Task: estimate the r2SCAN result for InGaZnO4 (R3m) with Se on 6.25% of the O sites (3.1×10²¹ cm⁻³) (crystal with Ga and Zn in separate layers, periodic array of neutral dopants, site beside 1 Ga and 3 Zn, at the undoped r2SCAN lattice, site symmetry 3m, no spin-orbit coupling) (remark: not checked against measurements; another form is close in energy, and other methods may prefer it; the valence band edge is ill-defined).
Answer: theoretical mean energy of the lowest impurity band in the gap (above the valence band edge) 0.21 eV, theoretical bottom of the lowest impurity band in the gap (above the valence band edge) 0.07 eV, theoretical top of the lowest impurity band in the gap (above the valence band edge) 0.69 eV, filling of the lowest impurity band in the gap 100 %, share on Se of the lowest impurity band in the gap 30 % and share on Se's neighbors of the lowest impurity band in the gap 18 %

Q: What does TASK on r²SCAN+rVV10 geometries give for hexagonal MoSe2 (2H, P63/mmc) with 6.25% N occupancy of the Se site (2.0×10²¹ N atoms/cm³) (layered bulk crystal, periodic neutral dopants, pristine r2SCAN+rVV10 cell, no SOC) (remark: not checked against measurements; its carriers are neither clearly free nor bound; the valence band edge is ill-defined)?
A: The theoretical mean energy of the lowest impurity band in the gap (above the valence band edge) is 0.08 eV, the theoretical bottom of the lowest impurity band in the gap (above the valence band edge) is -0.35 eV, the theoretical top of the lowest impurity band in the gap (above the valence band edge) is 1.13 eV, the filling of the lowest impurity band in the gap is 50 %, the share on N of the lowest impurity band in the gap is 9.0 % and the share on N's neighbors of the lowest impurity band in the gap is 64 %.